compound & space group & theory & formation energy per atom [eV per atom] & experiment \\
\hline
monoclinic Rb2Ge2O5 & Cc & r2SCAN+rVV10 & -1.94 & - \\
NaLuSe2 & R-3m & r2SCAN+rVV10 & -1.94 & - \\
Li2InGaO4 & I-4 & hybrid DFT (HSE06) & -1.90 & - \\
triclinic Al2BP3O12 & P1 & DFT (r2SCAN) & -2.72 & - \\
BaSe & Cmcm & r2SCAN+rVV10 & -2.28 & BaSe (cubic, Fm-3m): formation enthalpy = -364 kJ/mol \\
tetragonal Ru2ZrSi2 & I4/mmm & DFT-PBE & -0.77 & - \\
tetragonal PtS & P4_2/m & r2SCAN+D4 & -0.53 & PtS (cooperite, P42/mmc): formation enthalpy = -81.6 kJ/mol, or -0.423 eV/atom \\
orthorhombic ThMnSe3 & Cmcm & DFT (r2SCAN) & -1.59 & - \\
orthorhombic CuAc2RbTeSe3 & Cmcm & DFT (r2SCAN) & -1.73 & - \\
tetragonal K4OCl2 & I4/mmm & DFT (r2SCAN) & -1.75 & - \\
tetragonal KSbBr2F4 & P4_2/m & DFT (r2SCAN) & -2.12 & - \\
Mo2GaAlB4 & P-6m2 & DFT (r2SCAN) & -0.18 & - \\
triclinic Mo2NiLi7O10 & P-1 & DFT (r2SCAN) & -2.14 & - \\
orthorhombic BiYbLi & Pnma & r2SCAN+rVV10 & -0.90 & - \\
CsCl-type AgCl & - & DFT (r2SCAN) & -0.52 & AgCl (cubic, Fm-3m): formation enthalpy = -127 kJ/mol (298 K) \\
monoclinic Sr2P2Se6 & P2_1/c & r2SCAN+rVV10 & -1.14 & - \\